{"formula": "InGaZnO₄ in a low-density amorphous state at 5.53 g/cm³", "case": "Zn atom (neighbours O at 1.89, 1.95, 2.01 and 2.02 Å; nearest metal In at 2.93 Å), sample 8, generated by quenching, no defect introduced", "xc": "HSE06 ΔSCF on r²SCAN geometries", "remark": "not checked against measurements; a learned potential made the glass", "Zn 2p core-level binding energy shift relative to the Zn average in the defect-free film [eV]": -0.39}